First-principles data

When an O atom (bonded to 2 In, 1 Ga and 1 Zn at 1.93 to 2.24 Å) in melt-quenched amorphous InGaZnO4 (quench rate 3 K/ps) (defect-free, quenched sample 5) is calculated with r2SCAN meta-GGA (remark: such values missed their lab check; a learned potential made the glass; the sign means little, as η is near 1), the quadrupole coupling C_Q of ¹⁷O is -1.95 MHz and the field-gradient asymmetry η is 0.96.
When the electron-induced cleavage of a free Hf(SiCl3)Cl3 molecule into neutral HfCl3, the SiCl3⁺ fragment ion and 2 outgoing electrons is calculated with PBE0-D3(BJ)//ωB97X-D3(BJ) (remark: not checked against measurements), the thermochemical threshold energy at 0 K is 10.67 eV.
When dicobalt hexacarbonyl tert-butylacetylene adsorbed on 4H-SiC(0001), with one OH on each top Si atom (coverage 0.56 per nm², intact) is calculated with r²SCAN+rVV10 (remark: an idealized termination), the net Bader charge on the adsorbate is -0.01 e and the vacuum level shift on adsorption is 0.18 eV.
We ran RPBE//PBE0-D3(BJ) on the gas-phase reaction AlH2(dmap) → AlH2 + dmap (dmap: 1-dimethylamino-2-propoxide) (remark: not checked against measurements) and found that its reaction enthalpy at 298 K is 460.7 kJ/mol.